PBEsol ΔSCF on r2SCAN+rVV10 geometries gives a Cl atom (bonded to Si of the surface) of reacted ClF3 (split into Cl (on Si), 2 × F (on Si) and Cl2FSi (with Cl2Si from the slab, with no bond to the surface)) on Si(111) surface with each outermost Si atom capped by one Cl atom (areal coverage of 0.87 per square nanometer) (remark: not checked against measurements; other products may be lower) a core-level Cl 2p3/2 binding-energy shift (relative to Cl bonded to 3 F in gaseous ClF3) of -8.22 eV.
r2SCAN+rVV10//rev-vdW-DF2 predicts that the reaction CH3OH* → CH3O* + H* on Ru(10-15) precovered with 1.2 dmpd per nm² (1.69 nm² cell, dmpd: 2,4-dimethylpentadienyl) (remark: the same calculation in rev-vdW-DF2 missed its lab check on clean surfaces' barriers) has an activation barrier from the adsorbed reactant of 0.47 eV and a reverse activation barrier from the separately adsorbed products of 1.31 eV.